DFT results

ordered ZrTaSe$_{3.5}$S$_{0.5}$ (P$\bar{3}$m1), middle pair by r²SCAN+D3(BJ) -> shortest distance between the two S atoms 5.006 Å
Sr$_4$Zn$_3$SF$_{13}$ (Pm), close pair by HSE06 -> shortest distance between the two S atoms 2.083 Å
Ru7SSi8 (P1), close pair by r²SCAN (remark: doubtful: a label or description may not fit the structure that was computed) -> shortest distance between the two S atoms 2.919 Å
Ca$_2$Au$_4$SO$_7$ (C2), far pair by HSE06 -> shortest distance between the two S atoms 4.409 Å